DFT results

| crystal | theory | shortest bond from adsorbate C to surface Cu [Å] | shortest bond from adsorbate N to surface Al [Å] | shortest bond from adsorbate C to surface Al [Å] | longest C-C bond length within the adsorbate [Å] | longest C-N bond length within the adsorbate [Å] |
|---|---|---|---|---|---|---|
| CH$_3$CH(CH$_3$)NC(CH$_2$)NC(CH$_3$)CH$_3$ adsorbed on Al/Cu-terminated η2-CuAl(001) (axes b < c < a) | rev-vdW-DF2 | 2.19 | 1.89 | 2.10 | 1.54 | 1.49 |